Simulation summary

Task: estimate the HSE result for a Cu_{Ga} center in wurtzite gallium(III) nitride (charge 0, spin 1, about Cs symmetry, nucleus: Ga with 4 N at 1.94 to 1.96 Å, 3.18 Å from the atom with the most spin) (remark: the isotropic part lacks core polarization).
Answer: gallium-69 hyperfine parameter along the principal axis of weakest coupling -16.6 MHz, intermediate-magnitude principal value of the ⁶⁹Ga hyperfine tensor -20.6 MHz and largest-magnitude principal value of the ⁶⁹Ga hyperfine tensor -21.6 MHz

Q: What does HSE give for Mg_{Zn}-Va_{Zn} in IGZO [P2/m] (Ga and Zn ordered in rows, charge -1, spin 1/2, about C1 symmetry, nucleus: Ga with 5 O at 1.87 to 2.15 Å, 1.89 Å from the atom with the most spin) (remark: this charge is never the stable one; the isotropic part lacks core polarization)?
A: The gallium-69 hyperfine parameter along the principal axis of weakest coupling is -94.2 MHz, the intermediate-magnitude principal value of the ⁶⁹Ga hyperfine tensor is -96.0 MHz and the largest-magnitude principal value of the ⁶⁹Ga hyperfine tensor is -98.3 MHz.